First-principles data

According to GGA-PBEsol, the (010) surface of Al3P2Sb in Imm2 (12.1 Å film) has a VBM depth below vacuum of 4.73 eV.
At the GGA-PBEsol level, Ni3Ag3Al2 in Pmm2 shows a volume of 13.6 A^3/atom.
At the MACE-MPA-0 (machine-learned potential) level, the V_O⁰ defect (site 1 of 3) in NbBaP2O8 in C2/m, monoclinic (36-atom cell, from the pure elements) shows a formation energy of 4.23 eV.
At the GGA-PBEsol level, the Pd_Ni defect in AlNi2V in P4/mmm, tetragonal (1 in 16) shows a density of states N(E) averaged over approximately EF ± 0.4 eV of 0.883 states/eV per atom.
At the r²SCAN level, the (001) facet of Sc2NO in C2/c, monoclinic (11.1 Å film) shows a specific surface energy of 1.42 J/m².
According to HSE06+D3, a nanosheet of NbS2Br2 in C2/m, monoclinic (3 layers) has a calculated bandgap of 2.53 eV.
At the HSE level, a neutral Sb interstitial in Ga4As3Sb in I-42m (32-atom cell) shows a calculated electronic gap between occupied and empty levels of 0.000 eV.
According to MS1, Hg substituting for Ga (9-fold site) in SrPt6Ga4 in P-6m2 (1 in 12) has a density of states N(E) averaged over approximately EF ± 0.4 eV of 0.339 states/eV per atom.
At the r2SCAN+rVV10 level, Ir3Co4 in R-3m shows a magnetic moment per atom of 1.23 μB/atom.
At the r2SCAN+D3(BJ) level, the (101) surface of Ta2NbO6 in P42/mnm (8.6 Å film) shows an electron affinity χ of 4.61 eV.
According to HSE, a (110)-oriented film of ZnAuPd2 (about 9 Å thick, with Ag for the outermost Au) has a WF of 4.54 eV.
At the r²SCAN level, Lu4Ca3O9 in R3, rhombohedral shows an a-axis length of 5.705 angstrom and a unit-cell edge length c of 24.49 angstrom.